Computed values

compound  space group  theory  remark  formation energy [eV/atom]  experimental value
orthorhombic IrPtSi$_{2}$  Pmn2$_{1}$, No. 31  DFT (PBEsol)  -  -0.77  -
monoclinic ordered Hf$_{0.75}$Zr$_{0.25}$Se$_{2}$  P2/m, No. 10  DFT (PBEsol)  doubtful: it includes the strain energy of another functional's geometry  -1.33  -
tetragonal Al$_{4}$CuPt  I422, No. 97  revPBE  doubtful: it includes the strain energy of another functional's geometry  -0.39  -
monoclinic Ag$_{2}$BaHfO$_{4}$  C2/m, No. 12  MACE-MPA-0 (machine-learned potential)  -  -2.14  -
chalcopyrite As$_{2}$CdSn  -  PET-OMat-S (machine-learned potential)  -  -0.12  formation enthalpy = -60.7 kJ/mol
CdHg7Zn2Te10  P1  DFT-LDA  doubtful: it includes the strain energy of another functional's geometry  -0.22  -
orthorhombic ordered Hf$_{0.5}$Zr$_{0.5}$SnO$_{4}$  Pmm2, No. 25  MACE-MPA-0 (machine-learned potential)  -  -2.54  -
rhombohedral Bi$_{2}$S$_{3}$  R-3m, No. 166  PET-OMAD-S+D3(BJ) (machine-learned potential)  -  -0.51  Bi2S3 (orthorhombic, Pnma): formation enthalpy = -143.1 kJ/mol (298 K)